orthorhombic ZnGeN2 (Pna21), W substituting for Zn, 1 in 8
functional: optB88-vdW
remark: doubtful: the moment doesn't fit the electron count, so bands are partly filled on this k-mesh
M_tot per cell: 0.874 Bohr magnetons
maximum local spin moment: 0.618 Bohr magnetons